Simulation summary

When the reaction Si-CH3 + H2S → Si-SH + CH4 of one molecule with one Si-CH3 bond in hydrogenated a-SiCN containing 39 atom % H (Si36N22C28H54 supercell) (one site picked for a low-lying TS, d(Si–C) = 1.87 Å, attacked Si bound to 1 N + 3 C, leaving C to 3 H + 1 Si, ∠Si–C–X = 111°, 111°, 112°) is calculated with r2SCAN+rVV10 (remark: not checked against measurements; the glass is a bond-switching model), the energy of the pre-reaction complex relative to the gas-phase molecule and the bare glass is -0.30 eV.
We ran r2SCAN+rVV10 on the reaction Si-Si + H2 → Si-H + H-Si of one molecule with one Si-Si bond in hydrogenated amorphous SiC with 42 atomic percent hydrogen (simulated as Si40C44H60) (at one representative 2.41 Å bond, attacked Si coordinated to 3 C and 1 Si, leaving Si coordinated to 3 C and 1 Si at 100°, 104° and 118° to that bond) (remark: not checked against measurements; the glass is a bond-switching model; other bonds change too; the molecule is no longer intact at the start) and found that its energy of the pre-reaction complex relative to the gas-phase molecule and the bare glass is 1.81 eV.